Formula	Space group	System	Method	Volume [Å³/atom]
MgLaScCd	F-43m	+2% uniaxial strain along [100]	SevenNet-0 (machine-learned potential)	26.7
InNaCs2Br2Cl4	I4/mmm, #139	-	GGA-PBEsol	30.7
PtNb2	I4/mcm, #140	+0.8% biaxial strain in the (001) plane	GGA-PBEsol	17.5
HgCd3S2Te2	P3m1, #156	-	HSEsol	29.2